Simulation summary

With LDA, we obtain for a (001)-oriented InGa2AlS6 surface (C2/c, No. 15) (d_slab = 6.2 Å) an ionization potential (IP) of 6.4 eV.

Calculations on the (110) surface of InAlAsSb (Pmn21) (3.7 Å film) with SCAN yield an ionization potential (IP) of 5.4 eV.

Calculations on a (100)-oriented Cs2RuO2Cl4 surface (I4/mmm, No. 139) (d_slab = 10.9 Å) with HISS+SOC yield an ionization potential (IP) of 8.2 eV.

Calculations on a (11-20)-oriented GeHfO3 surface (R3m, No. 160) (d_slab = 8.6 Å) with HSE06 yield an ionization potential (IP) of 6.4 eV.

With LDA, we obtain for a 2D form of GeTe an ionization potential (IP) of 4.7 eV.

With LDA, we obtain for a 2D form of beta-TeI (layer count 1) an ionization potential (IP) of 5.6 eV.

Calculations on a (11-20)-oriented La2LuScO6 surface (P-6m2, No. 187) (d_slab = 7.5 Å) with PBEsol yield an ionization potential (IP) of 4.6 eV.

With LDA, we obtain for a (001)-oriented RbFeS2 surface (C2/c, No. 15) (d_slab = 9.5 Å) an ionization potential (IP) of 4.7 eV.

With HSE06, we obtain for a (010)-oriented slab of Ag2SnSe3 (~13 Å thick ({110} of the parent cubic lattice), outermost Se replaced by S) an ionization potential (IP) of 5.5 eV.

With PBEsol, we obtain for a (010)-oriented CdSiPAs surface (Cc, No. 9) (d_slab = 4.1 Å) an ionization potential (IP) of 5.5 eV.

With MGGAC, we obtain for a Te_I center in a sheet of LaPtI (1 of 8 replaced) (remark: doubtful) an ionization potential (IP) of 4.9 eV.

Calculations on a (001)-oriented EuH2 surface (Pnma, No. 62) (d_slab = 13.8 Å) with r2SCAN yield an ionization potential (IP) of 2.0 eV.